At the SevenNet-0 (machine-learned potential) level, tetragonal Cs₂LiAsBr₆ (P4/mmm, #123) shows an elastic stiffness c44 of 5.87 GPa, a Poisson's ratio (Voigt–Reuss–Hill average) of 0.305, a longitudinal acoustic velocity (polycrystalline average) of 2.585 km s⁻¹, a polycrystalline shear wave velocity of 1.368 km s⁻¹ and an elastic-constant Debye temperature TD of 139.7 K.

According to GGA-PBEsol, MoSi2-type FeAl₂ has a minimum optical phonon frequency ω_min at the Γ point (imaginary modes negative) of 266.5 cm⁻¹.